Calculations on MgCdSn2As4(211) surface (space group I-4, no. 82) with r²SCAN yield a specific surface energy of 0.7 J/m2. With r2SCAN+rVV10, we obtain for ScRu2Sb(210) surface (space group Fm-3m, no. 225) a specific surface energy of 2.5 J/m2. With r²SCAN, we obtain for Ca2NiSi3(011) surface (space group Fddd, no. 70) (ISPIN = 1) a specific surface energy of 1.1 J/m2. With r²SCAN, we obtain for WCoP(112) surface (space group Pnma, no. 62) (ISPIN = 1) a specific surface energy of 2.0 J/m2. With r2SCAN+rVV10, we obtain for aluminum sulfide(0001) surface (space group P31c, no. 159) (remark: may be polar) a specific surface energy of 0.2 J/m2. Calculations on Zr2Ti5Al13(113) surface (space group P4/mmm, no. 123) with r²SCAN yield a specific surface energy of 1.6 J/m2. With r2SCAN+rVV10, we obtain for Sr2MgHgP2F2(112) surface (space group P-4m2, no. 115) a specific surface energy of 0.9 J/m2. With r2SCAN+rVV10, we obtain for Ge2WO2F6(11-1) surface (space group Pc, no. 7) (remark: perhaps lowered by a distortion) a specific surface energy of 0.3 J/m2. With r²SCAN, we obtain for HgAl4O7(111) surface (space group C2/c, no. 15) a specific surface energy of 1.3 J/m2. Calculations on the (001) surface of K4Zn2OS3 (space group Cm) with r²SCAN yield a specific surface energy of 0.2 J/m2. With r2SCAN+rVV10, we obtain for Sr2Pb2TeSe3(101) surface (space group I4/mmm, no. 139) a specific surface energy of 0.5 J/m2. Calculations on Ta14NbSn(010) surface (space group Cmmm, no. 65) with r²SCAN yield a specific surface energy of 2.4 J/m2.